Computed values

OH-terminated α-cristobalite SiO2(101) with 4.9 OH nm⁻² as single silanols, reaction O-H* + BCl3 + pyridine → O-BCl2* + pyridine·HCl (first ligand exchange), 1.63 nm² supercell / HSE06-D3(BJ)//r2SCAN+rVV10 (remark: the saddle covers only a later part of the step) / calculated gap between the highest occupied and lowest unoccupied levels of the thin slab at the transition state (surface states included) 4.69 eV